{"compound": "gas-phase reaction PbH4 → PbH2 + H2", "method": "transition-state theory on CCSD(T)//PBE0-D3(BJ)", "remark": "not checked against measurements", "log10 of the high-pressure rate constant in s⁻¹ (200 °C)": -3.6, "log10 of the high-pressure rate constant in s⁻¹ (300 °C)": -0.4, "log10 of the high-pressure rate constant in s⁻¹ (400 °C)": 1.8}